DFT results

[DFT-HSE06] cubic BaFeO3 (Pm-3m), +1% biaxial strain in the (001) plane: calculated band-gap energy = 0.0 eV
[DFT-PBE] Hf2GeSiO8 (Imm2): calculated band-gap energy = 2.3 eV